Computed values

LaFeNiSi2 [I-4m2]
functional: r2SCAN meta-GGA
min. optical phonon freq. at Γ (imag. as negative): 151.6 cm^-1

KCdCl2Br [P4/mmm, no. 123]
functional: rSCAN
remark: doubtful
hole conductivity effective mass (directional harmonic mean): 0.564 m_0

LiTaNb2O8 (lithium tantalum niobium oxide) [Cm, no. 8]
functional: r2SCAN meta-GGA
cell volume per atom: 13.3 Å^3/atom

KHBr2 [R-3m, no. 166], uniaxial strain ∥ [1-100]: -3.6%, transverse dimensions constant
functional: HSE06+BSE
binding energy of the first direct exciton: 1.234 eV
excitation energy of the lowest-lying bright excitonic state: 4.454 eV
RI at 589 nm (incl. excitons): 1.806

La2Hf2O5Se2 [I4/mmm]
functional: DFT (PBEsol)
formation enthalpy: -3.12 eV per atom

SnGe2S5Te [P1, no. 1]
functional: rVV10
bulk modulus B0: 37 GPa

Ca2MgNSb [P4/mmm, no. 123]
functional: DFT (PBEsol)
polycrystalline shear modulus in the Voigt-Reuss-Hill approximation: 55.79 GPa
Young's modulus (Voigt–Reuss–Hill average): 131.2 GPa
C11: 140.2 GPa
C12: 17.00 GPa
C13: 39.36 GPa
C33: 136.3 GPa

33R-carborundum, (11-20) in-plane biaxial strain of -1%
functional: GFN1-xTB (tight binding)
computed lowest direct band-gap energy E_dir: 3.034 eV
experiment: unstrained SiC (cubic, F-43m): smallest direct gap 6.0 eV (300 K)